Calculated properties

## Sc$_4$Zr$_5$(100) (I4/mmm, no. 139), 9.5 Å thin film
HSE results
density of states within about 0.2 eV of the Fermi level: 0.975 states/eV per atom

## LaCo$_2$Ga$_5$(010) (Immm, no. 71), 10.2 Å thin film
HSE03 results
density of states within about 0.2 eV of the Fermi level: 0.397 states/eV per atom

## CoIn$_2$(101) (I4/mcm, no. 140), 8.4 Å thin film
GGA-PBEsol results
density of states within about 0.2 eV of the Fermi level: 0.887 states/eV per atom

## Zr$_2$Ge, film with its surfaces parallel to the (100) planes, ~10 Å thick, outermost Zr replaced by Ti
HSE results
density of states within about 0.2 eV of the Fermi level: 0.590 states/eV per atom
spin polarisation near the Fermi level: 4.32 %
largest spin moment on one atom: 1.402 μB

## Ti$_5$Ge (Cmmm, no. 65)
GGA-PBEsol results
density of states within about 0.2 eV of the Fermi level: 1.143 states/eV per atom

## HfTaNb(11$\bar{2}$0) (P3m1, no. 156), 9.4 Å thin film
r2SCAN+SOC results
density of states within about 0.2 eV of the Fermi level: 1.289 states/eV per atom

## WRu$_2$Ga(110) (P4/mmm, no. 123), 8.4 Å thin film
HSE results
density of states within about 0.2 eV of the Fermi level: 0.520 states/eV per atom

## Ta$_3$WRu$_2$(101) (P4/mmm, no. 123), 9.0 Å thin film
GAM results
density of states within about 0.2 eV of the Fermi level: 0.873 states/eV per atom

## NiPS(010) (Pca2$_1$, no. 29), 11.0 Å thin film
BEEF-vdW results
density of states within about 0.2 eV of the Fermi level: 0.544 states/eV per atom

## Nb$_2$ZnAl$_3$(10$\bar{1}$0) (P6$_3$/mmc, no. 194), 8.9 Å thin film
r²SCAN results
density of states within about 0.2 eV of the Fermi level: 0.504 states/eV per atom

## Pd$_2$PtGe$_2$(010) (Cmc2$_1$, no. 36), 13.6 Å thin film
GGA-PBEsol results
density of states within about 0.2 eV of the Fermi level: 0.303 states/eV per atom

## Ti5FeN6 (C2/m), (010) surface, 13.4 Å film
r²SCAN results
remark: not the ground state
density of states within about 0.2 eV of the Fermi level: 0.335 states/eV per atom
spin polarisation near the Fermi level: -0.31 %
largest spin moment on one atom: 3.415 μB

## Mg$_3$Pd$_4$Al$_2$(10$\bar{1}$1) (P$\bar{3}$m1, no. 164), 10.3 Å thin film
rev-vdW-DF2 results
density of states within about 0.2 eV of the Fermi level: 0.394 states/eV per atom

## ScPtGaAl, (110) film, about 12 Å thick (on the ordered crystal's own axes), with Ti for the outermost Sc
HSE results
density of states within about 0.2 eV of the Fermi level: 0.445 states/eV per atom

## HfRuGa (P-62m), (10-10) surface, 6.1 Å film
GGA-PBEsol results
density of states within about 0.2 eV of the Fermi level: 1.021 states/eV per atom

## LaYBi$_2$ (R$\bar{3}$m, no. 166)
GGA-PBEsol results
density of states within about 0.2 eV of the Fermi level: 0.163 states/eV per atom
mean Fermi velocity: 6.039 10⁵ m/s
shear modulus (Hill average): 29.93 GPa
Young's modulus (Hill average): 76.22 GPa
elastic constant C11: 94.61 GPa
elastic constant C12: 29.58 GPa